formula & case & theory & remark & result \\
\hline
gas-phase protolysis Ru(acac)2(CO)2 + H2O2 → Ru(acac)(OOH)(CO)2 + Hacac & Hacac: acetylacetone (enol), acac: acetylacetonate & ωB97M-V//ωB97X-D3(BJ) & this method missed its lab check on transition metals' reaction enthalpies & reaction enthalpy at 298 K 89.3 kJ/mol; Gibbs energy of reaction at 100 °C and 1 bar 78.3 kJ/mol; Gibbs energy of reaction at 200 °C and 1 bar 74.6 kJ/mol; Gibbs energy of reaction at 300 °C and 1 bar 70.9 kJ/mol; Gibbs energy of reaction at 400 °C and 1 bar 67.0 kJ/mol \\
gas-phase ligand-exchange reaction Sn(CH$_{3}$)$_{4}$ + SiH$_{2}$Cl$_{2}$ → Sn(CH$_{3}$)$_{3}$Cl + SiH$_{2}$ClCH$_{3}$ & - & r2SCAN-D4//ωB97X-D3(BJ) & not checked against measurements & reaction enthalpy at 298 K -45.9 kJ/mol \\
vapor-phase abstraction reaction of SiH(CH$_{3}$)$_{3}$ with chlorine atoms producing SiH(CH$_{2}$)(CH$_{3}$)$_{2}$ and HCl & - & ωB97M-V//ωB97X-D3(BJ) & - & reaction enthalpy at 298 K -7.1 kJ/mol; Gibbs energy of reaction at 100 °C and 1 bar -21.9 kJ/mol; Gibbs energy of reaction at 200 °C and 1 bar -25.8 kJ/mol; Gibbs energy of reaction at 300 °C and 1 bar -29.7 kJ/mol; Gibbs energy of reaction at 400 °C and 1 bar -33.6 kJ/mol \\
reaction of WOF$_{4}$ with Si$_{2}$Cl$_{6}$ to form WO(SiCl$_{3}$)F$_{3}$ and SiCl$_{3}$F in the gas phase & - & r2SCAN-D4//ωB97X-D3(BJ) & not checked against measurements & reaction enthalpy at 298 K -2.1 kJ/mol \\
gas-phase abstraction Sc(MeCp)3 + CH3 → Sc(cyclo[C(CH2)CHCHCHCH])(MeCp)2 + CH4 & - & r2SCAN-D4//ωB97X-D3(BJ) & the same calculation in ωB97M-V missed its lab check on transition metals' reaction enthalpies & reaction enthalpy at 298 K -94.9 kJ/mol \\
gas-phase ligand exchange WH2Cp2 + AlI3 → WHCp2I + AlHI2 & - & ωB97M-V//ωB97X-D3(BJ) & not checked against measurements & reaction enthalpy at 298 K 49.6 kJ/mol; Gibbs energy of reaction at 100 °C and 1 bar 45.9 kJ/mol; Gibbs energy of reaction at 200 °C and 1 bar 44.7 kJ/mol; Gibbs energy of reaction at 300 °C and 1 bar 43.4 kJ/mol; Gibbs energy of reaction at 400 °C and 1 bar 42.2 kJ/mol \\
the gas-phase insertion MoH2(EtCp)2 + SiH2 → MoH(EtCp)2(SiH3) & - & PW6B95-D3(BJ)//ωB97X-D3(BJ) & the same calculation in ωB97M-V missed its lab check on transition metals' reaction enthalpies & reaction enthalpy at 298 K -283.5 kJ/mol \\
Zn(CH$_{3}$)$_{2}$ + NH$_{2}$ → Zn(CH$_{2}$)(CH$_{3}$) + NH$_{3}$ (abstraction, gas phase) & - & ωB97M-V//ωB97X-D3(BJ) & - & reaction enthalpy at 298 K -27.8 kJ/mol; Gibbs energy of reaction at 100 °C and 1 bar -29.9 kJ/mol; Gibbs energy of reaction at 200 °C and 1 bar -30.5 kJ/mol; Gibbs energy of reaction at 300 °C and 1 bar -31.1 kJ/mol; Gibbs energy of reaction at 400 °C and 1 bar -31.7 kJ/mol \\
the gas-phase protolysis MoO(NH2)Cl3 + NH3 → MoO(NH2)2Cl2 + HCl & - & r2SCAN-D4//ωB97X-D3(BJ) & the same calculation in ωB97M-V missed its lab check on transition metals' reaction enthalpies & reaction enthalpy at 298 K 20.7 kJ/mol \\
gas-phase ligand exchange NiCl2 + SiH3N(CH3)2 → Ni(N(CH3)2)Cl + SiH3Cl & - & PW6B95-D3(BJ)//ωB97X-D3(BJ) & not checked against measurements & reaction enthalpy at 298 K 12.7 kJ/mol \\
the gas-phase oxidative addition Rh(acac)(cod) + CH4 → RhH(acac)(CH3)(cod) & acac: acetylacetonate, cod: 1,5-cyclooctadiene & ωB97M-V//ωB97X-D3(BJ) & this method missed its lab check on transition metals' reaction enthalpies; a species has a lower, rearranged form & reaction enthalpy at 298 K 107.4 kJ/mol; Gibbs energy of reaction at 100 °C and 1 bar 158.1 kJ/mol; Gibbs energy of reaction at 200 °C and 1 bar 171.8 kJ/mol; Gibbs energy of reaction at 300 °C and 1 bar 185.3 kJ/mol; Gibbs energy of reaction at 400 °C and 1 bar 198.6 kJ/mol \\
the gas-phase insertion NiCl2 + SiHCl → Ni(SiHCl2)Cl & - & CCSD(T)//ωB97X-D3(BJ) & the same calculation in ωB97M-V missed its lab check on transition metals' reaction enthalpies; a large T1 diagnostic; an atom bridges the metal and another atom in the product & reaction enthalpy at 298 K -220.1 kJ/mol \\
gas-phase reaction HfI3 → HfI2 + I & - & r2SCAN-D4//PBE0-D3(BJ) & not checked against measurements & reaction enthalpy at 298 K 367.5 kJ/mol \\
the gas-phase protolysis Pt(CH2CHCH2)2 + CH3SH → Pt(CH2CHCH2)(CH3S) + CH3CHCH2 & - & CCSD(T)//ωB97X-D3(BJ) & the same calculation in ωB97M-V missed its lab check on transition metals' reaction enthalpies & reaction enthalpy at 298 K -8.1 kJ/mol \\
the gas-phase abstraction In(CH3)3 + Br → In(CH2)(CH3)2 + HBr & - & PW6B95-D3(BJ)//ωB97X-D3(BJ) & - & reaction enthalpy at 298 K 56.1 kJ/mol \\
gas-phase reaction MoOCl$_{3}$ + CH$_{3}$CH(CH$_{3}$)OH → MoO(CH$_{3}$CH(CH$_{3}$)O)Cl$_{2}$ + HCl & - & r2SCAN-D4//ωB97X-D3(BJ) & the same calculation in ωB97M-V missed its lab check on transition metals' reaction enthalpies & reaction enthalpy at 298 K -10.4 kJ/mol \\